Task: estimate the TM result for the (11-20) surface of hexagonal magnesium oxide MgO in P6_3mc (4.9 Å film) (remark: doubtful: it includes the strain energy of another functional's geometry).
Answer: surface formation energy 1.59 J m-2
Measurements on MgO (Fm-3m) find a surface energy of 1.2 J/m² (experimental).